DFT results

r2SCAN+rVV10 predicts that the AlN(0001) surface precovered with 3/4 ML OH and 1/4 ML H2O atop Al, with 8.0 HF per nm² then adsorbed (1.00 nm^2 surface supercell) (remark: a rebuilt layer, which a real surface needn't reach; from a provisional projection; the polar slab has an unscreened field; the starting surface has a lower form) has a mean ICOHP for F-Al pairs where the added F binds to 1 Al of -6.89 eV and an average F–Al ICOBI of added F atoms coordinated to 1 Al of 0.52.
r2SCAN on r2SCAN+rVV10 geometries gives a Br atom (in Br2HHfO; bonded to Hf, and to Hf of the surface) of the adsorbed product of the step O-HfBr3* + H2O → O-HfBr2(OH)* + HBr (earlier: HfBr4 binds at O-H and loses Br as HBr) on hydroxylated (-111) face of monoclinic-phase HfO2 bearing 2.3 terminal and 2.3 bridging OH groups per square nanometer (at a coverage of 0.76/nm²) (remark: the product may have lower forms) an atoms-in-molecules (AIM) charge on Br in the ground state of -0.69 e, a Bader charge of Br with the core hole (hole charge included) of 0.05 e and an extra electrons in the adsorbate's Bader volumes with the core hole relative to the ground state (overestimate of charge transfer) of 0.22.
transition-state theory on rev-vdW-DF2//r2SCAN+rVV10 gives the reaction GeH4(g) + H* → GeH3* + H2(g) (exchange with a surface group; the molecule's Ge atom gives one of its own H atoms to the leaving group, and takes the surface's) at a surface Si atom on H-covered Si(001)-2×1, with one P atom just under the site (periodic surface cell, 2.36 nm²) (remark: not checked against measurements) a log10 of the number of barrier crossings per second per free site from the gas at 1 Torr, 400 °C of -8.1, a log10 of the number of barrier crossings per second per free site from the gas at 1 Torr, 600 °C of -5.0, a log10 of the number of barrier crossings per second per free site from the gas at 1 Torr, 800 °C of -3.0 and a log10 of the number of barrier crossings per second per free site from the gas at 1 Torr, 1000 °C of -1.6.
r2SCAN+rVV10 on rescaled r2SCAN geometries gives F trapped at a vacancy of Ti in Ti5Si3 (space group P63/mcm) (the lowest of the inequivalent Ti sites, F next to 5 Ti) (remark: not checked against measurements; includes the vacancy's move to another kind of site; a site further from the vacancy may bind it more) an interstitial F–vacancy binding energy without zero-point correction (positive = attractive) of -0.14 eV and an Eb(F–vacancy) for interstitial F (positive = bound, incl. r²SCAN ZPE) of -0.15 eV.
rev-vdW-DF2 gives acetylacetonate loss Rh(acac)(CO)2* → Rh(CO)2* + acac* over Rh(211) carrying a preadsorbed Al layer of 5.6 per nm² (1.78 nm² cell, acac: acetylacetonate) (remark: this method missed its lab check on clean surfaces' barriers; it may split as it lands; the barrier may be too high, as the path starts above the reactants' lowest state; further bonds break past the saddle) an activation barrier relative to the adsorbed reactant of 1.75 eV.
r2SCAN gives a Zn atom (bonded to 4 O; to 5 O without the defect; 2.34 Å from the defect) at an O vacancy (charge 0; the missing O was bonded to 2 Ga and 1 Zn; nearest metals Ga at 1.4 Å, Ga at 1.7 Å, Zn at 2.3 Å, Ga at 3.1 Å and Ga at 3.1 Å) in amorphous Ga-Zn oxide (Ga:Zn = 2:1) (remark: such values missed their lab check; a learned potential made the glass) a ⁶⁷Zn quadrupolar coupling constant C_Q of 20.2 MHz and an electric field gradient asymmetry parameter of 0.62.
RPBE//rev-vdW-DF2 predicts that the elementary step (CH3)3CNH2* → CH3C(CH2)(CH3)NH2* + H* on Cl-covered Ru(0001) with 5.9 preadsorbed Cl atoms per nm² (cell cross-section 1.02 nm^2) (remark: any barrier to entering the layer is left out) has an apparent activation energy relative to the gas-phase reactant of 1.30 eV.
PBEsol (partly with r2SCAN force constants) + T-matrix and Boltzmann transport predicts that Mn on Ga's site in beta-Ga2O3 (space group C2/m) (octahedral Ga site, charge +1, 3 unpaired electrons, no free-carrier scattering, 1e20 defects/cm³) (remark: the same calculation in r2SCAN missed its lab check on dopants that give free carriers; the defect's scattering is probably a little low; leaves out scattering by the defect's spin or reorientation) has a mean inverse phonon lifetime at 1.5 THz from defect-induced force-constant changes alone of 0.46 ns⁻¹, a mean inverse phonon lifetime at 2 THz from defect-induced force-constant changes alone of 2.1 ns⁻¹, a mean inverse phonon lifetime at 3 THz from defect-induced force-constant changes alone of 8.2 ns⁻¹, a mean inverse phonon lifetime at 4 THz from defect-induced force-constant changes alone of 26 ns⁻¹ and a mean inverse phonon lifetime at 6 THz from defect-induced force-constant changes alone of 36 ns⁻¹.
PBEsol on rescaled r2SCAN geometries predicts that cleavage along a (10-10) plane doped with Cu at Ta sites in tantalum nitride (space group P-6m2, no. 187) (WC-type structure, 2.95 Cu per nm² or 1 per 4 primitive surface cells, neutral cell, cleaved between planes 1.70 Å apart, N-terminated on one side and Ta-terminated on the other) (remark: not checked against measurements; may be of another magnetic state; the clean faces are a reconstruction, which may need heat to form) has a change in relaxed cleavage energy per copper atom (energy of segregation from the crystal to the cleaved surface, negative means embrittlement) of -0.33 eV, a relaxed (W_sep − W_sep,pure)/W_sep,pure of -3.7 % and a relaxed work of separation W_sep (both surfaces combined) of 4.04 J m-2.
harmonic transition-state theory on r2SCAN+rVV10//rev-vdW-DF2 gives CH3NC(CH3)O* → CH3CNCH3* + O* on Cu(111) (remark: the same calculation in rev-vdW-DF2 missed its lab check on barriers) a log10 kf(200 °C) in s⁻¹ of -6.0, a log10 kf(300 °C) in s⁻¹ of -2.7, a log10 kf(400 °C) in s⁻¹ of -0.5 and a log10(k_rev/s⁻¹) at 300 °C, per site at unit coverages of 6.5.
r2SCAN gives La:ZrO2 in the antipolar Pbca phase, 6.25 cation% La, with compensating V_O on 1.56% of O sites (in-plane lattice fixed to the polar phase's (001) plane at -3% biaxial strain, most stable orientation of this phase, one Zr30La2O63 special quasirandom structure) (remark: not checked against measurements) a shortest lattice parameter of the pseudocubic cell of 4.946 Å, an intermediate edge length of the pseudocubic cell of 5.157 Å and a longest edge of the pseudocubic cell of 5.348 Å.
LDA gives (Ga, Gd)-codoped w-AlN with Ga on 4.17% and Gd on 4.17% of cation sites (σ = 0, Al44Ga2Gd2N48 SQS (one configuration), homogeneous P reversal, wurtzite → h-BN-like → inverted wurtzite) (remark: the same calculation in r2SCAN+rVV10 missed its lab check; real films switch at far lower fields) an intrinsic coercive field for forward switching, from the steepest slope of the energy path of 28.4 MV/cm and an intrinsic coercive field from max. dE/dP along the path, backward switching of 28.6 MV/cm.